DFT results

compound & space group & method & formation energy [eV/atom] \\
\hline
CaAg$_2$O$_4$ & I4$_1$/a & r2SCAN+D3(BJ) & -1.14 \\
YScNi$_2$Al$_4$ & Amm2 & DFT (r2SCAN) & -0.68 \\